Simulation summary

PBE predicts that an ultrathin sheet of ordered InSe<sub>0.5</sub>S<sub>0.5</sub> (under an in-plane biaxial strain of -1.5%) (remark: doubtful) has an E<sub>vac</sub> − E<sub>CBM</sub> of 4.61 eV.
r2SCAN predicts that an ultrathin sheet of zirconium tin sulfide ZrSn<sub>3</sub>S<sub>8</sub> (under an in-plane biaxial strain of -2.4%) has an E<sub>vac</sub> − E<sub>CBM</sub> of 5.71 eV.